Compound & Space group & Theory & Result \\
\hline
tetragonal La$_2$YMgFe & P4/mmm & DFT (r2SCAN) & number of 5d electrons per lanthanum atom in filled states 2.6; DOS-weighted average of E − E$_F$ over occupied La 5d states -1.54 eV; number of 4f electrons per lanthanum atom in filled states 0.2; DOS-weighted average of E − E$_F$ over occupied La 4f states -1.01 eV; number of 4d electrons per yttrium atom in filled states 1.9; DOS-weighted average of E − E$_F$ over occupied Y 4d states -1.26 eV \\
orthorhombic Ba$_3$Pd$_3$Sn$_2$ & Pnma & DFT (r2SCAN) & number of 5p electrons per tin atom in filled states 3.4; DOS-weighted average of E − E$_F$ over occupied Sn 5p states -2.21 eV \\